Q: What does r²SCAN+rVV10 give for Be3P4Sb2 (space group P21/m)?
A: The D_calc is 3.73 g/cm³, the signed distance to the hull of all other phases (positive above) is 61 meV per atom and the E_coh per atom is 3.72 eV per atom.

Task: estimate the DFT-PBEsol result for AlMn2 (space group Fd-3m).
Answer: average volume per atom 11.8 Å³ per atom

Task: estimate the r²SCAN+rVV10 result for BiNbO5 (space group P21/c).
Answer: E_f -1.87 eV per atom

Task: estimate the r²SCAN+rVV10 result for HgLu2O6Si (space group P21/c).
Answer: net spin moment 0.00 μB/atom

Task: estimate the DFT-r2SCAN result for the (312) surface plane of Co4Ni (space group I4/m).
Answer: specific surface energy 2.62 J m⁻²

Task: estimate the r²SCAN+rVV10 result for Hg4O4Si (space group Cc).
Answer: D_calc 9.51 g/cm³, signed distance to the hull of all other phases (positive above) 36 meV per atom and E_coh per atom 3.34 eV per atom

Task: estimate the DFT-r2SCAN result for CoCuFe2 (space group P4/mmm).
Answer: G 62 GPa and E-modulus 167 GPa

Q: What does DFT-r2SCAN give for Fe2MgNiSc4 (space group R3m) (remark: the magnetic order is undecided)?
A: The net spin moment is 0.35 μB/atom.